Formula	Symmetry	Functional	Remark	Result
Rb2SrSe2O8	R-3m	WC	doubtful	harmonic average of the effective mass of holes over crystal directions 3.294 m_e
Cs2MgC2O6	R-3m	PBEsol	doubtful	harmonic average of the effective mass of holes over crystal directions 1.855 m_e
Pb2GaNbO6	P4/mmm, no. 123	r2SCAN	-	harmonic average of the effective mass of holes over crystal directions 0.508 m_e
ordered K2Se0.5Te0.5	R-3m, no. 166	r2SCAN	doubtful: two programs disagree under PBEsol	harmonic average of the effective mass of holes over crystal directions 2.253 m_e
Na2AgAuF8	Fmmm	r2SCAN+D3(BJ)	-	harmonic average of the effective mass of holes over crystal directions 2.495 m_e; maximum zone-centre vibrational frequency of the computational cell 583.5 1/cm; ΔH_mix relative to NaAgF4 (I4/mcm) and NaAuF4 (I4/mcm) 1.044 meV atom⁻¹
KBaAs	F-43m, no. 216	WC	doubtful	harmonic average of the effective mass of holes over crystal directions 1.186 m_e
AlAsO4	P2/c, no. 13	LDA	doubtful	harmonic average of the effective mass of holes over crystal directions 1.079 m_e
ordered In0.2Ga0.8P	I-4m2, no. 119	PBEsol	-	harmonic average of the effective mass of holes over crystal directions 0.202 m_e; G_VRH 47.27 GPa; E_VRH 118.6 GPa; C11 152.2 GPa; C12 30.10 GPa
CsInO2	R-3m	PBEsol	-	harmonic average of the effective mass of holes over crystal directions 0.877 m_e; G_VRH 43.88 GPa; E_VRH 113.7 GPa; C11 174.0 GPa; C12 73.30 GPa
Ba2ReH7	Cm	vdW-DF3-opt2	-	harmonic average of the effective mass of holes over crystal directions 3.076 m_e
ordered Mg0.5Cd0.5GeP2	I-4, no. 82	LDA	-	harmonic average of the effective mass of holes over crystal directions 0.248 m_e
Sr2Ag2AsPO8	Amm2, no. 38	r2SCAN	doubtful	harmonic average of the effective mass of holes over crystal directions 1.781 m_e
SnSi5	Imm2, no. 44	LAK	-	harmonic average of the effective mass of holes over crystal directions 0.217 m_e
Zn7Se2S4Te	Cm, no. 8	r2SCAN	-	harmonic average of the effective mass of holes over crystal directions 0.395 m_e; maximum zone-centre vibrational frequency of the computational cell 325.6 1/cm; ΔH_mix relative to Zn7Se6Te (Imm2) and Zn7S6Te (Imm2) 5.245 meV atom⁻¹
LaSc2In3N6	P3m1, no. 156	PBEsol	doubtful	harmonic average of the effective mass of holes over crystal directions 0.477 m_e
Au3VSe4	P-43m, no. 215	WC	-	harmonic average of the effective mass of holes over crystal directions 0.384 m_e; G_VRH 14.66 GPa; E_VRH 38.48 GPa; C11 60.07 GPa; C12 21.29 GPa